{"compound": "h-boron nitride", "system": "Si–vacancy complex (Si_B–V_B), at the measured lattice, charge -1, spin 1/2, about C1 symmetry, nucleus: N with 2 B at 1.42 to 1.58 Å and 1 Si at 1.64 Å, part of the defect, 2.81 Å from the atom with the most spin", "method": "HSE06", "principal component of A(¹⁴N) with the smallest absolute value [MHz]": 0.38, "nitrogen-14 hyperfine interaction tensor eigenvalue with the middle absolute value [MHz]": -1.03, "A(¹⁴N) principal value (largest in magnitude) [MHz]": -1.13, "core-polarization contribution to the ¹⁴N isotropic hyperfine coupling constant [MHz]": -0.26}
{"compound": "2H-aluminum nitride", "system": "Ca–Sc complex (Ca_Al–Sc_Al), charge 0, spin 1/2, about C1 symmetry, nucleus: N with 4 Al at 1.85 to 1.90 Å, 2.78 Å from the atom with the most spin", "method": "HSE06", "principal component of A(¹⁴N) with the smallest absolute value [MHz]": 0.49, "nitrogen-14 hyperfine interaction tensor eigenvalue with the middle absolute value [MHz]": 0.51, "A(¹⁴N) principal value (largest in magnitude) [MHz]": 11.6, "core-polarization contribution to the ¹⁴N isotropic hyperfine coupling constant [MHz]": -3.55}